1. gaseous WCl4(OiPr)2⁻, doublet, anion of: tetrachlorodiisopropoxotungsten: ωB97X-D3(BJ) Hirshfeld atomic charge of W 0.55 e, least positive Hirshfeld partial charge among the chlorine atoms -0.30 e, maximum Hirshfeld atomic charge q_max(Cl) -0.29 e, Hirshfeld charge on each isopropoxo ligand -0.18 e, spin population (Hirshfeld) of the tungsten atom 0.79, lowest Hirshfeld spin population on a single Cl atom 0.05